First-principles data

formula & case & method & remark & log₁₀[r(1 Torr, 25 °C)/s⁻¹] for reaction from the gas phase (r per free site) & log₁₀[r(1 Torr, 250 °C)/s⁻¹] for reaction from the gas phase (r per free site) & log₁₀[r(1 Torr, 600 °C)/s⁻¹] for reaction from the gas phase (r per free site) & log10 k (k in s⁻¹, reaction from the adsorbed state, 25 °C) & log10 k (k in s⁻¹, reaction from the adsorbed state, 250 °C) & log10 k (k in s⁻¹, reaction from the adsorbed state, 600 °C) \\
\hline
α-quartz SiO$_{2}$(10-10) with 7.6 vicinal silanols per nm² & etch step (*O)3Si(OH) + HF(g) → (*O)2SiF(OH) + *OH (HF breaking the Si-O back bond), cell area 1.31 nm² & transition-state theory on HSE06-D3(BJ)//r2SCAN+rVV10 & r2SCAN+rVV10 missed its lab check on barriers & -22.6 & -12.0 & -6.3 & -22.5 & -7.6 & 0.4 \\